Calculated properties

Formula	Case	Functional	Remark	¹⁷O QCC (C_Q) [MHz]
amorphous InGaZnO4 of low density (5.53 g/cm³)	O atom (bonded to 1 Ga and 3 Zn at 1.93 to 2.02 Å), defect-free, quenched sample 7	r2SCAN with semicore states	such values missed their lab check; a learned potential made the glass	2.20